DFT results

According to GGA-PBEsol, rhombohedral Ru3AlCo3 (R3m) (-2.4% [0001] uniaxial strain) (remark: not the ground state; doubtful) has a strain energy per atom of 9.919 meV atom⁻¹.

At the r²SCAN level, monoclinic Ba2Li2HfS5 (C2/m) shows a density ρ of 4.460 g/cm3, an avg. NN distance r_NN of 2.548 angstrom, an a-axis lattice constant of 13.65 angstrom, a unit-cell edge length b of 4.002 angstrom, a length of lattice vector c of 9.721 angstrom and a ∠(a, c) of the conventional cell of 118.4 deg.

According to GGA-PBEsol, tetragonal Cu5AgP (P4/mmm) has a reflectance at 589 nm of 62.94 %, an optical constant n at 589 nm of 1.996, an absorption index k at 589 nm of 3.545, an optical constant n at 193 nm of 1.206 and an absorption index k at 193 nm of 1.671.

At the LDA level, tetragonal Na2La2AsCl5 (I4/mmm) shows a calculated band gap E_g of 0.00 eV.